Computed values

[r²SCAN with semicore states] amorphous InGaZnO₄ cooled from the melt at 3 K/ps, Zn atom (bonded to 5 O at 1.97 to 2.12 Å), pristine structure from quench run 1 (remark: such values missed their lab check; a learned potential made the glass): ⁶⁷Zn quadrupole coupling constant (C_Q) = 19.2 MHz